Q: What does r2SCAN give for F at the asymmetric 70° grain boundary (10 -6 -4 1)/(8 -6 -2 -9) in hcp Ru (lowest arrangement found, 3.97 solute atoms per nm²) (remark: the solute changed the boundary's structure; a lower structure may exist)?
A: The shortest F-Ru contact is 2.02 Å, the average Bader charge of the F solute atoms is -0.67 e and the mean Voronoi cell volume of solute F is 13.6 Å3.